First-principles data

At the PBE level, the (0001) surface of beta-Si3N4 in P63/m (4.4 Å film) shows an electron affinity of 4.58 eV. In the lab, Si3N4 (amorphous) shows an electron affinity of 2.1 eV.